Simulation summary

At the HSE06 hybrid DFT level, V_Ge^{0} (site 3 of 3) in Ge3Si11 (space group Cm, monoclinic) (calculated in a cell of 56 atoms) shows a total magnetization of the cell of 0.001 Bohr magnetons and a maximum spin magnetic moment on a single atom of 0.000 Bohr magnetons. At the r2SCAN meta-GGA level, Y_Zr (site 2 of 2) in ordered Hf0.25Zr0.75O2 (space group Amm2, orthorhombic) (1 out of 6) shows a total magnetization of the cell of 1 Bohr magnetons and a maximum spin magnetic moment on a single atom of 0.106 Bohr magnetons. According to DFT (PBEsol), V_Cl^{0} in BrClTi (space group P4/nmm, tetragonal) (calculated in a cell of 24 atoms) has a total magnetization of the cell of 17 Bohr magnetons and a maximum spin magnetic moment on a single atom of 1.925 Bohr magnetons. According to PBE+D3(BJ), Sb_Si in zinc metasilicate (ZnSiO3) (space group R32, rhombohedral) (1 out of 8) has a total magnetization of the cell of 0.985 Bohr magnetons and a maximum spin magnetic moment on a single atom of 0.479 Bohr magnetons. According to DFT-LDA, N_O (site 2 of 2) in lanthanum orthochromite (LaCrO3) (space group Pnma, orthorhombic) (4.17% N doping) (remark: not the ground state) has a total magnetization of the cell of 22.95 Bohr magnetons and a maximum spin magnetic moment on a single atom of 2.146 Bohr magnetons. At the DFT (PBEsol) level, N_O in anti-CdCl2-type dicesium oxide (25% N doping) shows a total magnetization of the cell of 1 Bohr magnetons. According to DFT (PBE), Zn substituting for Ga (4-fold site) in inverse spinel MgGa2O4 (space group Imma) (1 in 16) (remark: doubtful: the moment doesn't fit the electron count, so bands are partly filled on this k-mesh) has a total magnetization of the cell of 0.850 Bohr magnetons and a maximum spin magnetic moment on a single atom of 0.113 Bohr magnetons. At the DFT (PBE) level, V_O^{0} (site 2 of 3) in BST 50/50 (BaSrTi2O6) (space group Imm2, orthorhombic) (calculated in a cell of 30 atoms) (remark: doubtful: the moment doesn't fit the electron count, so bands are partly filled on this k-mesh) shows a total magnetization of the cell of 1.39 Bohr magnetons and a maximum spin magnetic moment on a single atom of 0.229 Bohr magnetons. According to r2SCAN meta-GGA, V_Ni^{0} (site 2 of 2) in nickel(II) metaphosphate (NiP2O6) (space group C2/c, monoclinic) (calculated in a cell of 36 atoms) has a total magnetization of the cell of 6 Bohr magnetons and a maximum spin magnetic moment on a single atom of 1.922 Bohr magnetons. At the DFT (PBE) level, In_Pb in lead(II) titanate (PbTiO3) (space group Pm, monoclinic) (1 out of 6) (remark: doubtful) shows a total magnetization of the cell of 1 Bohr magnetons and a maximum spin magnetic moment on a single atom of 0.389 Bohr magnetons. At the r2SCAN meta-GGA level, a neutral Mg vacancy (6-fold site) in Mg3Al2N4 (space group C2/c) (36-atom cell) (remark: doubtful: the moment doesn't fit the electron count, so bands are partly filled on this k-mesh) shows a total magnetization of the cell of 0.741 Bohr magnetons and a maximum spin magnetic moment on a single atom of 0.172 Bohr magnetons. According to DFT (PBEsol), V_Hf^{0} in hafnium oxysulfide (HfOS) (space group P213, cubic) (calculated in a cell of 24 atoms) has a total magnetization of the cell of 0.087 Bohr magnetons and a maximum spin magnetic moment on a single atom of 0.016 Bohr magnetons.